1. MgZr4N6 [C2]: HSE computed electronic band gap 1.6 eV
2. YInS2 [R-3m]: r²SCAN volume per atom 26 Å^3/atom
3. beta-Ca3Al2N4: HSE total magnetic moment per atom 0.0 Bohr magnetons per atom
4. orthorhombic Pt7I2Br12 [Cmce]: r²SCAN computed electronic band gap 0.2 eV
5. orthorhombic Co2NiPt [Cmcm]: r²SCAN volume per atom 12 Å^3/atom
6. rhombohedral Ba2PbSbO6 [R-3]: r²SCAN width of the transparency window above the lowest plasmon 1.46 eV, spectral width of the hyperbolic region 0.00 eV, chroma in the L*a*b* color space 13, CIELAB L* 42, CIE a* 3, b* (yellowness/blueness) -12
7. low-temperature 2H-barium manganite: r2SCAN+U incompressibility 75 GPa
8. KCuO2 [Cmcm], temperature: 300, mass of: K, mass: 12.0: Boltzmann equation in r2SCAN+U, with K's mass set to 12 κC/(κP + κC) at T = 300 K (phonon BTE, r2SCAN+U, mass substitution on one element) 3.46 %, relative contribution of four-phonon processes to the scattering of heat-carrying modes at 300 K, from the r²SCAN+U Boltzmann transport equation with the atomic mass of one element modified 15.6 %, mean free path above which phonons carry half of the heat at 300 K (Boltzmann transport equation, r²SCAN+U, altered mass for one element) 16.1 nm, κL along a at 300 K (r2SCAN+U BTE, one element's mass changed) 2.38 W/(m·K), lattice thermal conductivity along the b axis at 300 K (BTE, r2SCAN+U) with the atomic mass of one element modified 4.08 W/(m·K), r²SCAN+U Boltzmann transport lattice thermal conductivity κ_lat along c at 300 K with one element assigned a different mass 17.38 W/(m·K)
9. Cu2In3Sn [Fmm2], (010) surface: r²SCAN γ_surf 0.6 J m⁻²
10. NaAgIn2O4 [P63/mmc]: r²SCAN (remark: without LO-TO splitting) highest-frequency Γ mode without LO–TO splitting 646 1/cm
11. trigonal CoTe2 (cobalt ditelluride) [P-3m1]: r2SCAN+rVV10 modulus of elasticity in shear 25 GPa, E-modulus 65 GPa
12. Sr2Dy2CuAuTe3Se3 [P21/m]: r2SCAN+rVV10 heat of formation -1.6 eV/atom
13. tetragonal SnGeS4 [I-42m]: r2SCAN+rVV10 total magnetic moment per atom 0.0 Bohr magnetons per atom
14. Li2MgAg [Fm-3m], (110) surface: r²SCAN γ_surf 0.7 J m⁻²
15. hexagonal TiP (titanium phosphide) [P6_3/mmc]: r²SCAN total magnetic moment per atom 0.0 Bohr magnetons per atom
16. tetragonal AgScOSe [P4/nmm], temperature: 600, bands: hse06, doping: 21: r2SCAN's bands fitted to HSE06's (with spin-orbit coupling) HSE06+SOC band gap of the bands used (negative for band overlap) 1.96 eV
17. NaGa3SnP4 [P3m1], temperature: 300: r2SCAN+rVV10 κL,c(300 K) from DFT (r2SCAN) + phonon BTE 1.88 W/(m·K)
18. cubic ZrRhAs [F-43m], temperature: 300: r²SCAN κL,c(300 K) from DFT (r2SCAN) + phonon BTE 23.16 W/(m·K)
19. NaCd4O4 [I4/m], (310) surface: GGA-PBEsol γ_surf 0.5 J m⁻²
20. trigonal GaAlN2 [P3m1]: AMSET (on r2SCAN's bands) electron mobility (μe) in the PD 1073.1 cm²/Vs, hole mobility in the photodiode 62.0 cm²/Vs
21. Y4Ga2N [I4/mmm]: r²SCAN incompressibility 77 GPa
22. cinnabar mercury telluride(10-10) [P3_121]: r²SCAN γ_surf 0.1 J m⁻²
23. Cu4SnP10 [R3m], temperature: 300: Boltzmann equation in PET-MAD, on a structure that the potential relaxed and DFT didn't κC/(κP + κC) at 300 K (phonon BTE, ML potential) 6.00 %, four-phonon scattering rate normalized to the total rate for heat-carrying phonons at 300 K (BTE with MLP force constants) 12.0 %, κ-weighted median phonon MFP (MLIP, BTE, 300 K) 9.3 nm, a-axis lattice thermal conductivity at 300 K (BTE, machine-learned potential) 2.43 W/(m·K), MLIP-BTE κl ∥ b at 300 K 2.43 W/(m·K), κL along c at 300 K (MLIP-BTE) 2.43 W/(m·K)
24. orthorhombic Pd3Pt5Se8 [Pmmm]: HSE computed electronic band gap 0.3 eV
25. rhombohedral NaBiSe2 [R-3m]: r²SCAN high-frequency relative permittivity 9.20, lowest Γ-point optical vibrational wavenumber 65 1/cm, top of the phonon spectrum at Γ with the LO–TO correction applied 200 1/cm, average frequency of the IR-active modes 69 1/cm
26. monoclinic HgSnS [P2_1/m]: r2SCAN's bands fitted to HSE06's (with spin-orbit coupling) HSE06+SOC band gap of the bands used (negative for band overlap) -0.13 eV
27. monoclinic Hg2GaCl5 [P2/c]: r2SCAN+rVV10 total magnetic moment per atom 0.0 Bohr magnetons per atom
28. B3 beryllium selenide: r2SCAN+rVV10 modulus of elasticity in shear 57 GPa, E-modulus 139 GPa
29. Bi10Mo3O24 [C2]: HSE computed electronic band gap 4.0 eV
30. CaNd3Sc4Te8 [R-3m]: r²SCAN spectral width of the hyperbolic region 0.00 eV, chroma in the L*a*b* color space 30, CIELAB L* 42, CIE a* 23, b* (yellowness/blueness) -18, lowest plasma energy ħω_p over all polarisations 3.82 eV
31. monoclinic B4O3N2 [P2_1/m]: r²SCAN electronic contribution to the dielectric constant from r2SCAN 3.12
32. Ba2UO5 [Pnma]: r2SCAN+U modulus of elasticity in shear 36 GPa, E-modulus 93 GPa